Calculated properties

compound; space group; case; method; remark; result
orthorhombic NbPSe; No. 71; (011) face; RPBE; -; ΔE_O (RPBE) 0.55 eV
Cu3(PO4)2; P-1; (011) surface; RPBE; relaxed again to a b axis 23% longer than its try's; ΔE_O (RPBE) 3.40 eV
YIrGa; Pnma; (210) surface; RPBE; -; "ΔE_O (RPBE) -0.954 eV; OOH adsorption energy (RPBE) 2.39 eV; RPBE adsorption energy of O relative to that of OOH -3.34 eV"
orthorhombic Fe₄MnSi₃; No. 38; (100) face; RPBE; -; ΔE_O (RPBE) -0.374 eV
tetragonal Fe₃B₂; No. 127; (201) face; RPBE; -; ΔE_O (RPBE) -0.772 eV
La3V2N6; I4/mmm; (001) surface; RPBE; -; ΔE_O (RPBE) 1.125 eV
tetragonal AlTi₂; No. 140; (110) face; RPBE; -; ΔE_O (RPBE) -2.264 eV
orthorhombic Pd₂Dy₂Ge₃; No. 63; (112) face; RPBE; -; "ΔE_O (RPBE) -1.07 eV; CO adsorption energy (RPBE) -0.74 eV; RPBE adsorption energy of O relative to that of CO -0.34 eV"
rhombohedral Pt₅CaAs; No. 148; -; RPBE; +0.35 eV on another face; ΔE_O (RPBE) 0.91 eV
monoclinic PtIrLa₃; No. 12; (001) face; RPBE; -; ΔE_O (RPBE) -2.42 eV
TiTa5C6; C2/m; -; RPBE; -; ΔE_O (RPBE) -0.302 eV
tetragonal Al₃Fe₂Si; No. 99; (001) face, slab: large; RPBE; -; ΔE_O (RPBE) -1.345 eV
Hf2Al; I4/mcm; (110) surface, slab: large; RPBE; -; ΔE_O (RPBE) -3.07 eV
Y3Ge5; Fdd2; (031) surface; RPBE; -; ΔE_O (RPBE) -1.411 eV
hexagonal SnPdCe; No. 189; (11-21) face; RPBE; -; "ΔE_O (RPBE) -1.93 eV; CO adsorption energy (RPBE) -1.02 eV; RPBE adsorption energy of O relative to that of CO -0.908 eV"
monoclinic Co₄Fe₅Ge; No. 12; (100) face; RPBE; -; ΔE_O (RPBE) -0.269 eV
hexagonal VNb₄S₈; No. 194; (0001) face; RPBE; -; "ΔE_O (RPBE) -1.56 eV; CO adsorption energy (RPBE) -1.43 eV; RPBE adsorption energy of O relative to that of CO -0.13 eV"
rhombohedral Ag₆Pd; No. 166; -; RPBE; -; ΔE_O (RPBE) 2.03 eV